Ga2CuTe4 (I-42m), neutral gallium on the tellurium site (Ga_Te), 35-atom cell
functional: r2SCAN
density of states within about 0.4 eV of the Fermi energy: 0.368 states/eV per atom

SnPdBa (P213), neutral vacant palladium site (Va_Pd), 24-atom cell
functional: HSE06
density of states within about 0.4 eV of the Fermi energy: 0.334 states/eV per atom

Sn3Ge4SeTe6 (Cm), neutral Ge vacancy (site 1 of 4), 42-atom cell
functional: HSE06
calculated largest Eg near the Fermi energy: 0.298 eV
calculated energy gap between occupied and unoccupied states: 0.000 eV

PdCu3Ag5 (Imm2)
functional: r2SCAN
formation energy from the elements: 0.04 eV per atom